DFT results

* orthorhombic Pb4CGe3 (Amm2, orthorhombic): revPBE (remark: doubtful: it includes the strain energy of another functional's geometry) formation enthalpy 0.62 eV atom⁻¹
* In4AlP4As (Imm2): r2SCAN meta-GGA calculated band gap 1.28 eV
* hexagonal Nb4C2PS (P-6m2, hexagonal), biaxial ε_∥ = -1.2%, (0001) plane: DFT-LDA N(E) within ~0.2 eV of E_F 0.429 states/eV per atom
* monoclinic Nb-W-Mo compound NbWMo2 (Pm, monoclinic), biaxial ε_∥ = +1%, (001) plane: DFT (PBEsol) d_max from Mo to its first coordination shell 2.779 Å, perpendicular strain ε_⊥ along the (001) normal -0.931 %
* trigonal La2YLuO6 (lanthanum yttrium lutetium oxide) (P3m1, trigonal), +0.5% uniaxial deformation along [11-20]: DFT (PBE) (remark: doubtful) effective mass of electrons 1.65 m_e
* monoclinic WMo2S6 (tungsten molybdenum sulfide) (Cm, monoclinic), +0.75% uniaxial deformation along [010]: PBE+D3(BJ) unit cell dimension a 12.12 Å, length of lattice vector b 3.178 Å, c lattice constant 9.434 Å, crystal density 6.054 g/cm3, mean nearest-neighbour (NN) spacing 2.399 Å, smallest first-neighbour distance of molybdenum 2.395 Å
* Co (I4/mmm): r2SCAN meta-GGA N(E) within ~0.2 eV of E_F 0.945 states/eV per atom, ⟨v_F⟩ 4.635 10⁵ m/s, spin polarization near E_F -74.04 %, maximum site-projected spin moment 1.929 Bohr magnetons; vs measured: Co (phase not stated): ordered moment 1.71 μB (for Co, net of 3d and 4s parts, neutron diffraction)
* rhombohedral ordered Sn0.125Si0.875C (R3m, rhombohedral): GFN1-xTB (tight binding) effective mass of electrons 0.76 m_e